Simulation summary

## elemental iron (space group Im-3m), substitutional Ta (Fe site) at the 1/2⟨111⟩ dislocation of screw character, b = 1/2⟨111⟩, line direction ⟨111⟩, defect spacing of 7.4 Å along the line
RPBE results
shortest interatomic distance to Ta in the bulk crystal: 2.52 Å
Löwdin charge of Ta in the bulk: -0.20 e